Computed values

r²SCAN, intrinsic part, bands filled at 300 K gives YPdTl in #189 a SHC for spin along the spin-current direction (r2SCAN) of 192 ħ/e S/cm and a spin-Hall conductivity (SHC) at the r²SCAN level of 443 ħ/e S/cm. r²SCAN+U gives Zn2VO4 in Imma an enthalpy of formation of -2.02 eV per atom. DFT (r2SCAN) gives selenospinel CuRh2Se4 an enthalpy of formation of -0.48 eV per atom. DFT (r2SCAN) gives ordered Mg0.2Zn0.8S in #156 a volumetric mass density of 3.67 g/cm³, a formation energy with respect to competing phases of 18 meV atom⁻¹ and an atomisation energy per atom of 3.34 eV per atom. Boltzmann equation in r²SCAN+rVV10 predicts that CuBe2GaTe4 in #121 has a coherence fraction κ_C/(κ_P + κ_C) at 300 K in vdW-corrected r2SCAN of 0.32 %, a lattice thermal conductivity anisotropy ratio κ_max/κ_min at 300 K (BTE, r2SCAN) of 1.19, a 300 K lattice thermal conductivity (LTC) in the lowest-κ direction from r2SCAN Boltzmann transport calculations of 18.94 W m⁻¹ K⁻¹, a mean phonon Γ/ω (r2SCAN+vdW, 300 K) of 0.6 % and a κ_l,avg (300 K, phonon BTE, r2SCAN) of 21.37 W m⁻¹ K⁻¹. DFT (r2SCAN) gives the (103) surface of Th3Si2S in Immm an E_surf of 0.94 J/m². hybrid DFT (HSE06) gives CuMg2InSe4 in #8 a calculated lowest direct bandgap of 1.03 eV. DFT (r2SCAN) gives Sm2Dy3Ga4 in #14 a clean-limit λ_L (r2SCAN, SOC-corrected where applicable) of 155 nm, an intrinsic coherence length ξ_0 (r²SCAN, SOC-corrected where applicable) of 193 nm, a λ⟨ω²⟩ (r2SCAN, with any SOC correction) of 74 meV² and an Allen-Dynes logarithmic average frequency ω_ln (r2SCAN, any SOC correction included) of 10.1 meV. DFT (r2SCAN) gives the Sr3Al2Ge4 (3 1 -1) surface in #12 an E_surf of 0.70 J/m². perturbation theory (r²SCAN) predicts that Y3GaS6 in #36 has an ε_inf specified in the AMSET settings of 6.0. DFT (r2SCAN) predicts that SrZn2N2 in #164 has an enthalpy of formation of -0.43 eV per atom. linear response in r²SCAN predicts that Sc3Ir3Ge2B in #189 has a r2SCAN electron-phonon coupling strength of 0.53.